Computed values

Formula  System  Functional  Remark  Result
the reaction RuO3(OH)* → RuO3* + OH* on Ru(0001)  -  r²SCAN+rVV10//rev-vdW-DF2  the same calculation in rev-vdW-DF2 missed its lab check  activation barrier from the adsorbed reactant 0.18 eV
the reaction SiH2OH* → SiHOH* + H* on Mo(111)  -  optB88-vdW//rev-vdW-DF2  the same calculation in rev-vdW-DF2 missed its lab check  activation barrier from the adsorbed reactant 0.27 eV
the reaction HCOOH* → CHOH* + O* on Rh(111) precovered with 3.0 CH2CHCH2 per nm²  1.01 nm² cell  r²SCAN+rVV10//rev-vdW-DF2  the same calculation in rev-vdW-DF2 missed its lab check on clean surfaces' barriers; the slab's lower magnetic state isn't used  activation barrier from the adsorbed reactant 0.83 eV; reverse activation barrier from the separately adsorbed products 0.82 eV; energy of the transition state relative to the gas-phase reactant 0.10 eV; energy of the transition state less that on the clean surface, both relative to the gas -0.01 eV
the reaction N2O* → NO* + N* on Ir(111)  -  r²SCAN+rVV10//rev-vdW-DF2  the same calculation in rev-vdW-DF2 missed its lab check  activation barrier from the adsorbed reactant 0.38 eV; energy of the transition state relative to the gas-phase reactant -0.36 eV